First-principles data

| crystal | symmetry | theory | result | lab value |
|---|---|---|---|---|
| bismuth chloride | Pnma, No. 62 | r2SCAN+rVV10 | mass per unit volume 5.04 g/cm³; cohesion energy 2.84 eV atom⁻¹ | BiCl3 (Pna21): density 4.75 g/cm³ (given as specific gravity), cohesive energy 951.2 kJ/mol (298 K, enthalpy of atomisation at 298.15 K) |
| NaZnP | P4/nmm | LAK | mass per unit volume 3.51 g/cm³; decomposition energy ΔEd (compound minus competing phases) 28 meV atom⁻¹ | - |
| LaIn2Br5 | Pnma, No. 62 | r²SCAN | mass per unit volume 4.82 g/cm³; decomposition energy ΔEd (compound minus competing phases) -7 meV atom⁻¹; cohesion energy 3.46 eV atom⁻¹ | - |
| Ti3O2 | R-3c, No. 167 | r²SCAN | mass per unit volume 5.25 g/cm³; decomposition energy ΔEd (compound minus competing phases) 55 meV atom⁻¹; cohesion energy 6.21 eV atom⁻¹; total density of states (TDOS) at EF 0.25 per eV per atom | - |
| Sc2OsAu | Fm-3m, No. 225 | r²SCAN | mass per unit volume 11.20 g/cm³; decomposition energy ΔEd (compound minus competing phases) 98 meV atom⁻¹; cohesion energy 5.53 eV atom⁻¹; total density of states (TDOS) at EF 0.56 per eV per atom | - |
| Hf7N8 | P-1, No. 2 | r²SCAN | mass per unit volume 12.39 g/cm³; decomposition energy ΔEd (compound minus competing phases) -5 meV atom⁻¹; cohesion energy 7.43 eV atom⁻¹; total density of states (TDOS) at EF 0.20 per eV per atom | - |
| cubic perovskite rubidium lead trichloride | Pm-3m, No. 221 | r²SCAN | mass per unit volume 3.67 g/cm³; decomposition energy ΔEd (compound minus competing phases) 61 meV atom⁻¹; cohesion energy 3.19 eV atom⁻¹ | - |
| FeAlCrO4 | Imma, No. 74 | r²SCAN | mass per unit volume 4.72 g/cm³; decomposition energy ΔEd (compound minus competing phases) 26 meV atom⁻¹; cohesion energy 5.73 eV atom⁻¹ | - |
| YMn2Pd9 | P4/mmm, No. 123 | r²SCAN | mass per unit volume 10.23 g/cm³; decomposition energy ΔEd (compound minus competing phases) 18 meV atom⁻¹; cohesion energy 4.48 eV atom⁻¹; total density of states (TDOS) at EF 0.67 per eV per atom | - |
| KCaP3O9 | P-6c2 | r²SCAN | mass per unit volume 2.50 g/cm³; decomposition energy ΔEd (compound minus competing phases) 1 meV atom⁻¹; cohesion energy 5.39 eV atom⁻¹ | - |
| yavapaiite-type BaTi(PO4)2 | - | r²SCAN | mass per unit volume 3.74 g/cm³; decomposition energy ΔEd (compound minus competing phases) -33 meV atom⁻¹; cohesion energy 5.99 eV atom⁻¹ | - |
| Sr2CaMoO6 | P21/c | r²SCAN | mass per unit volume 4.91 g/cm³; decomposition energy ΔEd (compound minus competing phases) -23 meV atom⁻¹; cohesion energy 5.76 eV atom⁻¹ | - |
| TiNb5C6 | C2/m, No. 12 | r²SCAN | mass per unit volume 7.30 g/cm³; decomposition energy ΔEd (compound minus competing phases) -1 meV atom⁻¹; cohesion energy 7.59 eV atom⁻¹; total density of states (TDOS) at EF 0.35 per eV per atom | - |
| Ti2CS MAX phase | - | r²SCAN | mass per unit volume 4.66 g/cm³; decomposition energy ΔEd (compound minus competing phases) -55 meV atom⁻¹; cohesion energy 6.41 eV atom⁻¹; total density of states (TDOS) at EF 0.24 per eV per atom | density 4.62 g/cm³ (theoretical density from lattice parameters) |
| Ni3PtSi4 | P21/m, No. 11 | r²SCAN | mass per unit volume 7.89 g/cm³; decomposition energy ΔEd (compound minus competing phases) 6 meV atom⁻¹; cohesion energy 5.32 eV atom⁻¹; total density of states (TDOS) at EF 0.27 per eV per atom | - |
| Li2Si | R-3m, No. 166 | r²SCAN | mass per unit volume 1.38 g/cm³; decomposition energy ΔEd (compound minus competing phases) 37 meV atom⁻¹; cohesion energy 2.84 eV atom⁻¹; total density of states (TDOS) at EF 0.17 per eV per atom | Li2Si (C2/m): density 1.364 g/cm³ |
| Cs2SnO2 | P-1 | r2SCAN+rVV10 | mass per unit volume 5.06 g/cm³; decomposition energy ΔEd (compound minus competing phases) -12 meV atom⁻¹; cohesion energy 3.70 eV atom⁻¹ | - |
| monoclinic sulfur hexafluoride | - | r2SCAN+rVV10 | mass per unit volume 2.95 g/cm³; decomposition energy ΔEd (compound minus competing phases) -654 meV atom⁻¹; cohesion energy 3.11 eV atom⁻¹ | SF6 (phase not stated): density 2.51 g/cm³ (solid) |
| CaFe6Ga6 | Immm | r²SCAN | mass per unit volume 7.03 g/cm³; decomposition energy ΔEd (compound minus competing phases) 43 meV atom⁻¹; cohesion energy 3.82 eV atom⁻¹; total density of states (TDOS) at EF 0.54 per eV per atom | - |
| hexagonal Sc3In | P63/mmc | r²SCAN | mass per unit volume 4.48 g/cm³; decomposition energy ΔEd (compound minus competing phases) -24 meV atom⁻¹; cohesion energy 4.00 eV atom⁻¹; total density of states (TDOS) at EF 0.77 per eV per atom | density 4.38 g/cm³ (hexagonal) |
| C54 titanium digermanide | Fddd, No. 70 | r²SCAN | mass per unit volume 6.76 g/cm³; decomposition energy ΔEd (compound minus competing phases) 48 meV atom⁻¹; cohesion energy 4.54 eV atom⁻¹; total density of states (TDOS) at EF 0.33 per eV per atom | density 6.69 g/cm³ (TiSi2 type, X-ray) |
| MgIn2Te2Se2 | C2 | r²SCAN | mass per unit volume 4.85 g/cm³; decomposition energy ΔEd (compound minus competing phases) 35 meV atom⁻¹; cohesion energy 3.07 eV atom⁻¹ | - |
| Li4Ni3Mn3W2O16 | Cm, No. 8 | r2SCAN+U | mass per unit volume 5.77 g/cm³; decomposition energy ΔEd (compound minus competing phases) 40 meV atom⁻¹ | - |
| sulvanite-type Cu3NbTe4 | - | r2SCAN+rVV10 | mass per unit volume 6.40 g/cm³; decomposition energy ΔEd (compound minus competing phases) -77 meV atom⁻¹; cohesion energy 3.98 eV atom⁻¹ | - |